DFT results

- alpha-Ta2C in P-3m1: PBEsol + spin-orbit coupling ħω_max 86 meV
- In5Bi3 in I4/mcm, no. 140: PBEsol + spin-orbit coupling ħω_max 13 meV
- Sr2MgAu4Al3 in P-4m2, no. 115: DFT (r2SCAN) ħω_max 35 meV